Simulation summary

| Formula | Case | Method | Average Si–O bond length over 3 bonds to the defect Si [Å] |
|---|---|---|---|
| alpha-aluminum(III) oxide | silicon dopant on an aluminum site paired with a hafnium dopant on an aluminum site, defect charge 0, C3 point symmetry | RPBE at r2SCAN's lattice | 1.732 |